Simulation summary

aqueous-phase hydrolysis of the Ti-O linkage by H$_3$O⁺ in the Ti(OH)$_3$-OTi(OH)$_3$ cluster representing TiO$_2$, no extra explicit waters, [etchant] = 1 mol/L, by hydrolysis / ωB97M-V/C-PCM//B3LYP-D4 (remark: this method missed its lab check; the metal has fewer neighbors than in many solids, so may react far more easily than its film; the metal may hold too few waters; with so few waters the barrier may be far off; ωB97M-V's barriers on metals are below measured ones; forms with a further bridge, which can be much lower, were left out) / Gibbs energy barrier at 25 °C (largest rise from the reactants or any minimum reached first): 68.9 kJ/mol / log10 of the Eyring rate per bond in s⁻¹ (25 °C, 1 mol/L of etchant): 0.7
reaction AlH2(Cp)* → AlH2* + (Cp)* on Al/Cu-terminated θ-CuAl2(101) / rev-vdW-DF2 (remark: this method missed its lab check; no saddle was found on the path) / energy of the proposed path's top above the adsorbed reactant: 0.57 eV / energy of the proposed path's top relative to the gas-phase reactant: -0.97 eV
reaction Ru(acac)2(CO)2* → Ru(acac)2(CO)* + CO* on Al-terminated RuAl(100) precovered with 14.9 Al per nm², 1.61 nm² cell, acac: acetylacetonate / rev-vdW-DF2 (remark: the layer is metastable) / Ru-C distance in the transition state (breaking bond): 3.04 Å / magnitude of the transition state's imaginary frequency (rigid slab): 101 cm-1 / net Bader charge on the adsorbate in the transition state: -3.08 e / zero-point correction to the forward barrier: -0.02 eV
clean Mo(110), C atom (bonded to 3 H and C, and to Mo of the surface) of intact adsorbed Ta(NtBu)(NEt2)3, at a coverage of 0.65/nm² / RPBE ΔSCF on r2SCAN+rVV10 geometries (remark: its lab check passed, but had no case like this) / core-level C 1s binding energy (from the Fermi level, calibrated to one measured line): 284.58 eV
clean Ta(110), surface Ta atom (bonded to 10 Ta, and to O and C of the adsorbate; 0.1 Å above the adsorbate-free surface's top heavy atom; one of 4 alike) beside intact adsorbed Mo(CO)6, at a coverage of 0.81/nm² / RPBE ΔSCF on r2SCAN+rVV10 geometries (remark: its lab check passed, but had no case like this) / core-level Ta 4f7/2 binding energy (from the Fermi level, calibrated to one measured line): 22.28 eV / core-level Ta 4f7/2 binding-energy shift (relative to the substrate's own line): 0.71 eV
gaseous TiF4(OH2), name: aquatetrafluorotitanium / G0W0@ωB97X-D3(BJ)//ωB97X-D3(BJ) (remark: not checked against measurements) / binding energy of occupied level 1 (counted from the highest, with levels of like energy grouped): 14.1 eV / binding energy of occupied level 2 (counted from the highest, with levels of like energy grouped): 14.6 eV / binding energy of occupied level 3 (counted from the highest, with levels of like energy grouped): 15.0 eV / binding energy of occupied level 4 (counted from the highest, with levels of like energy grouped): 15.3 eV / binding energy of occupied level 5 (counted from the highest, with levels of like energy grouped): 15.7 eV / binding energy of occupied level 6 (counted from the highest, with levels of like energy grouped): 16.2 eV
Re on Ta's site in amorphous Ta50C25N25, mean over sites / RPBE on r2SCAN geometries (remark: not checked against measurements; a learned potential made the glass) / substitution energy (against bulk Re and bulk Ta): 1.44 eV
gaseous In(C5Me5)Me, name: methyl(pentamethylcyclopentadienyl)indium / G0W0@ωB97X-D3(BJ)//ωB97X-D3(BJ) (remark: not checked against measurements) / binding energy of occupied level 13 (counted from the highest, with levels of like energy grouped): 14.5 eV / binding energy of occupied level 14 (counted from the highest, with levels of like energy grouped): 15.1 eV / binding energy of occupied level 15 (counted from the highest, with levels of like energy grouped): 15.1 eV / binding energy of occupied level 16 (counted from the highest, with levels of like energy grouped): 16.6 eV / binding energy of occupied level 17 (counted from the highest, with levels of like energy grouped): 19.6 eV / binding energy of occupied level 18 (counted from the highest, with levels of like energy grouped): 21.0 eV
SiMe3Cl adsorbed on bare Ge(111), with adatoms and rest atoms (2×2), coverage 0.60 per nm², intact / r2SCAN+rVV10 / deformation energy of the surface: 0.00 eV / deformation energy of the adsorbate: 0.00 eV / interaction energy of the deformed adsorbate and surface: -0.45 eV / nonlocal dispersion term of the adsorption energy: -0.31 eV
hydrogenated amorphous silicon, with 10% H (modelled as H12Si108), reaction Si-H + NH3 → Si-NH2 + H2 of one molecule with one Si-H bond, at one 1.5 Å bond picked as typical, with the attacked Si bonded to H at 1.50, Si at 2.30, Si at 2.32 and Si at 2.32 Å, and the leaving H to 1 Si / transition-state theory on r2SCAN+rVV10 (remark: not checked against measurements; a learned potential made the glass; other bonds change too; some cells of the glass have a lower form; the highest of 2 saddles; no tunnelling or back reaction) / log10 of the rate per bond in s⁻¹ (in equilibrium with the gas at 1 bar, 400 °C): -2.6 / log10 of the rate per bond in s⁻¹ (in equilibrium with the gas at 1 bar, 900 °C): 1.0
a-In–Ga–Zn–O with cation ratio In:Ga:Zn = 3:1:1, 98 O atoms, pristine, quenched model 6 / r²SCAN (remark: not checked against measurements; a learned potential made the glass) / mean initial-state O 1s binding-energy shift (of the 16 bonded to 3 In and 1 Zn, relative to the mean of all): 0.00 eV / mean initial-state O 1s binding-energy shift (of the 12 bonded to 4 In, relative to the mean of all): 0.05 eV / mean initial-state O 1s binding-energy shift (of the 6 bonded to 1 In and 2 Ga, relative to the mean of all): 0.06 eV / mean initial-state O 1s binding-energy shift (of the 7 bonded to 1 In, 1 Ga and 1 Zn, relative to the mean of all): -0.13 eV
(101) surface of α-cristobalite SiO$_2$ with 4.9 Q³ silanols/nm², band of the symmetric N-C stretch of CH3 bonded to N (3 modes per cell) at the reacting site after the step Ge-O-H* + Hf(NMe2)4 → Ge-O-Hf(NMe2)3* + HNMe2 (earlier: GeCl4 binds at O-H and loses Cl as HCl, then H2O replaces the grafted group's Cl with OH, releasing HCl (three times)), cell area 1.6 nm² / PBEsol (remark: not checked against measurements; the product may have lower forms; rough, from few k-points) / infrared intensity (per cell, summed over both in-plane directions): 400 km/mol